Simulation summary

According to r²SCAN, the carbon-tungsten pair (C_O–W_In) in cubic In2O3 (charge +3, C1 symmetry, atom: the defect's C, with 1 O, 1 W and 2 In as neighbours) has a single-atom (Einstein) wavenumber (stiffest axis, with all other atoms held) of 854 cm-1, a single-atom (Einstein) wavenumber (middle axis, with all other atoms held) of 539 cm-1 and a single-atom (Einstein) wavenumber (softest axis, with all other atoms held) of 398 cm-1.

According to r²SCAN, the tantalum-hydrogen pair (Ta_Hf–H_i) in ordered Hf0.5Zr0.5O2 [Pc, #7] (polar orthorhombic phase, Hf and Zr in alternate (001) planes, charge 0, C1 symmetry, atom: the defect's H, with 1 Ta, 5 O and 1 Zr as neighbours) has a single-atom (Einstein) wavenumber (stiffest axis, with all other atoms held) of 1770 cm-1, a single-atom (Einstein) wavenumber (middle axis, with all other atoms held) of 1235 cm-1 and a single-atom (Einstein) wavenumber (softest axis, with all other atoms held) of 1162 cm-1.

According to r²SCAN, the carbon-nitrogen pair (C_i–N_i) in 4H-SiC (4H polytype, charge -1, C1 symmetry, atom: the defect's N, with 1 C and 2 Si as neighbours) has a single-atom (Einstein) wavenumber (stiffest axis, with all other atoms held) of 1157 cm-1, a single-atom (Einstein) wavenumber (middle axis, with all other atoms held) of 774 cm-1 and a single-atom (Einstein) wavenumber (softest axis, with all other atoms held) of 354 cm-1.

According to r²SCAN, the sulfur-fluorine pair (S_O–F_i) in α-quartz SiO2 (charge 0, C1 symmetry, atom: the defect's F, with 1 Si as neighbours) has a single-atom (Einstein) wavenumber (stiffest axis, with all other atoms held) of 717 cm-1, a single-atom (Einstein) wavenumber (middle axis, with all other atoms held) of 288 cm-1 and a single-atom (Einstein) wavenumber (softest axis, with all other atoms held) of 261 cm-1.

According to r²SCAN, boron substituting for silicon in beta-Si3N4 (charge -1, Cs symmetry, atom: the defect's B, with 4 N as neighbours) has a single-atom (Einstein) wavenumber (stiffest axis, with all other atoms held) of 707 cm-1, a single-atom (Einstein) wavenumber (middle axis, with all other atoms held) of 693 cm-1 and a single-atom (Einstein) wavenumber (softest axis, with all other atoms held) of 666 cm-1.

According to r²SCAN, the carbon-calcium pair (C_O–Ca_Al) in sapphire (Al2O3) (charge +1, C1 symmetry, atom: the defect's C, with 2 O, 2 Al and 1 Ca as neighbours) has a single-atom (Einstein) wavenumber (stiffest axis, with all other atoms held) of 873 cm-1, a single-atom (Einstein) wavenumber (middle axis, with all other atoms held) of 748 cm-1 and a single-atom (Einstein) wavenumber (softest axis, with all other atoms held) of 548 cm-1.

According to r²SCAN, the carbon-tantalum pair (C_O–Ta_Hf) in baddeleyite-type HfO2 (charge -1, at a 4-fold site of O, C1 symmetry, atom: the defect's C, with 1 Ta, 3 Hf and 3 O as neighbours) has a single-atom (Einstein) wavenumber (stiffest axis, with all other atoms held) of 867 cm-1, a single-atom (Einstein) wavenumber (middle axis, with all other atoms held) of 641 cm-1 and a single-atom (Einstein) wavenumber (softest axis, with all other atoms held) of 601 cm-1.

According to r²SCAN, the fluorine-vacancy pair (F_O–V_O) in HfSiO4 [I41/amd, #141] (charge +1, C1 symmetry, atom: the defect's F, with 1 Si and 2 Hf as neighbours) has a single-atom (Einstein) wavenumber (stiffest axis, with all other atoms held) of 462 cm-1, a single-atom (Einstein) wavenumber (middle axis, with all other atoms held) of 290 cm-1 and a single-atom (Einstein) wavenumber (softest axis, with all other atoms held) of 218 cm-1.

At the r²SCAN level, the hydrogen interstitial in 2H-MoS2 [P63/mmc, #194] (2H polytype, at the measured lattice, charge 0, Cs symmetry, atom: the defect's H, with 1 S as neighbours) shows a single-atom (Einstein) wavenumber (stiffest axis, with all other atoms held) of 2062 cm-1, a single-atom (Einstein) wavenumber (middle axis, with all other atoms held) of 615 cm-1 and a single-atom (Einstein) wavenumber (softest axis, with all other atoms held) of 521 cm-1.

According to r²SCAN, the carbon-hydrogen pair (C_Si–H_i) in c-Si (charge -1, C3v symmetry, atom: the defect's C, with 1 H and 3 Si as neighbours) has a single-atom (Einstein) wavenumber (stiffest axis, with all other atoms held) of 765 cm-1, a single-atom (Einstein) wavenumber (middle axis, with all other atoms held) of 639 cm-1 and a single-atom (Einstein) wavenumber (softest axis, with all other atoms held) of 626 cm-1.

According to r²SCAN, the fluorine-vacancy pair (F_N–V_Ga) in wurtzite GaN [P63mc, #186] (charge 0, C1 but nearly Cs symmetry, atom: the defect's F, with 3 Ga as neighbours) has a single-atom (Einstein) wavenumber (stiffest axis, with all other atoms held) of 306 cm-1, a single-atom (Einstein) wavenumber (middle axis, with all other atoms held) of 283 cm-1 and a single-atom (Einstein) wavenumber (softest axis, with all other atoms held) of 233 cm-1.

According to r²SCAN, N on O's site next to interstitial H in cubic Sc2O3 [Ia-3] (charge 0, C1 symmetry, atom: the defect's N, with 1 H and 4 Sc as neighbours) has a single-atom (Einstein) wavenumber (stiffest axis, with all other atoms held) of 959 cm-1, a single-atom (Einstein) wavenumber (middle axis, with all other atoms held) of 573 cm-1 and a single-atom (Einstein) wavenumber (softest axis, with all other atoms held) of 434 cm-1.

At the r²SCAN level, N on Ge's site next to Si on Ge's site in diamond-cubic Ge [Fd-3m] (at the measured lattice, charge 0, Cs symmetry, atom: the defect's N, with 1 Si and 2 Ge as neighbours) shows a single-atom (Einstein) wavenumber (stiffest axis, with all other atoms held) of 596 cm-1, a single-atom (Einstein) wavenumber (middle axis, with all other atoms held) of 464 cm-1 and a single-atom (Einstein) wavenumber (softest axis, with all other atoms held) of 243 cm-1.

At the r²SCAN level, the nitrogen-hydrogen pair (N_O–H_i) in hexagonal La2O3 [P-3m1, #164] (charge 0, at a 6-fold site of O, C3v symmetry, atom: the defect's N, with 1 H, 6 La and 5 O as neighbours) shows a single-atom (Einstein) wavenumber (stiffest axis, with all other atoms held) of 934 cm-1, a single-atom (Einstein) wavenumber (middle axis, with all other atoms held) of 270 cm-1 and a single-atom (Einstein) wavenumber (softest axis, with all other atoms held) of 268 cm-1.

According to r²SCAN, the vacancy-hydrogen pair (V_Ga–H_i) in β-Ga2O3 (charge -1, at a 4-fold site of Ga, Cs symmetry, atom: the defect's H, with 1 O as neighbours) has a single-atom (Einstein) wavenumber (stiffest axis, with all other atoms held) of 3473 cm-1, a single-atom (Einstein) wavenumber (middle axis, with all other atoms held) of 874 cm-1 and a single-atom (Einstein) wavenumber (softest axis, with all other atoms held) of 698 cm-1.

At the r²SCAN level, the silicon-vacancy pair (Si_Ga–V_O) in InGaZnO4 [P2/m, #10] (Ga and Zn ordered in rows, charge +1, C1 but nearly Cs symmetry, atom: the defect's Si, with 4 O as neighbours) shows a single-atom (Einstein) wavenumber (stiffest axis, with all other atoms held) of 655 cm-1, a single-atom (Einstein) wavenumber (middle axis, with all other atoms held) of 634 cm-1 and a single-atom (Einstein) wavenumber (softest axis, with all other atoms held) of 615 cm-1.

At the r²SCAN level, the phosphorus-hydrogen pair (P_Si–H_i) in zinc-blende Si0.5Ge0.5 (an ordered alloy, charge 0, C3v symmetry, atom: the defect's H, with 1 P as neighbours) (remark: may depend on the cell's size and k-points) shows a single-atom (Einstein) wavenumber (stiffest axis, with all other atoms held) of 1756 cm-1, a single-atom (Einstein) wavenumber (middle axis, with all other atoms held) of 892 cm-1 and a single-atom (Einstein) wavenumber (softest axis, with all other atoms held) of 887 cm-1.

According to r²SCAN, interstitial H in 2H-WSe2 [P63/mmc] (2H polytype, at the measured lattice, charge +1, D3h symmetry, atom: the defect's H, with 3 W as neighbours) has a single-atom (Einstein) wavenumber (stiffest axis, with all other atoms held) of 1352 cm-1, a single-atom (Einstein) wavenumber (middle axis, with all other atoms held) of 1347 cm-1 and a single-atom (Einstein) wavenumber (softest axis, with all other atoms held) of 788 cm-1.

According to r²SCAN, the carbon-carbon pair (C_N–C_N) in sinoite (Si2N2O) (charge +2, C1 symmetry, atom: one of the defect's two C, with 1 C and 3 Si as neighbours) (remark: the structure may be metastable in r2SCAN) has a single-atom (Einstein) wavenumber (stiffest axis, with all other atoms held) of 981 cm-1, a single-atom (Einstein) wavenumber (middle axis, with all other atoms held) of 731 cm-1 and a single-atom (Einstein) wavenumber (softest axis, with all other atoms held) of 511 cm-1.

According to r²SCAN, interstitial H next to interstitial H in cubic BAs [F-43m] (charge 0, C3v symmetry, atom: the defect's H nearest to B, with 1 B as neighbours) (remark: the cell may be too small) has a single-atom (Einstein) wavenumber (stiffest axis, with all other atoms held) of 2531 cm-1, a single-atom (Einstein) wavenumber (middle axis, with all other atoms held) of 1132 cm-1 and a single-atom (Einstein) wavenumber (softest axis, with all other atoms held) of 1131 cm-1.

According to r²SCAN, the lithium-hydrogen pair (Li_Al–H_i) in wurtzite AlN (charge 0, Cs but nearly C3v symmetry, atom: the defect's H, with 1 N and 1 Li as neighbours) has a single-atom (Einstein) wavenumber (stiffest axis, with all other atoms held) of 3432 cm-1, a single-atom (Einstein) wavenumber (middle axis, with all other atoms held) of 739 cm-1 and a single-atom (Einstein) wavenumber (softest axis, with all other atoms held) of 654 cm-1.

According to r²SCAN, Si on In's site next to a vacancy of In in zinc-blende InP [F-43m] (charge -2, Cs symmetry, atom: the defect's Si, with 4 P as neighbours) (remark: further local modes may be missing) has a single-atom (Einstein) wavenumber (stiffest axis, with all other atoms held) of 364 cm-1, a single-atom (Einstein) wavenumber (middle axis, with all other atoms held) of 324 cm-1 and a single-atom (Einstein) wavenumber (softest axis, with all other atoms held) of 321 cm-1.

According to r²SCAN, a vacancy of O next to interstitial H in Cu2O [Pn-3m] (charge +1, D2d but nearly Td symmetry, atom: the defect's H, with 4 Cu as neighbours) (remark: the H fills the vacancy) has a single-atom (Einstein) wavenumber (stiffest axis, with all other atoms held) of 1311 cm-1, a single-atom (Einstein) wavenumber (middle axis, with all other atoms held) of 1308 cm-1 and a single-atom (Einstein) wavenumber (softest axis, with all other atoms held) of 1230 cm-1.

At the r²SCAN level, interstitial H in cubic Y2O3 [Ia-3] (charge +1, C1 symmetry, atom: the defect's H, with 1 O and 3 Y as neighbours) shows a single-atom (Einstein) wavenumber (stiffest axis, with all other atoms held) of 3173 cm-1, a single-atom (Einstein) wavenumber (middle axis, with all other atoms held) of 997 cm-1 and a single-atom (Einstein) wavenumber (softest axis, with all other atoms held) of 818 cm-1.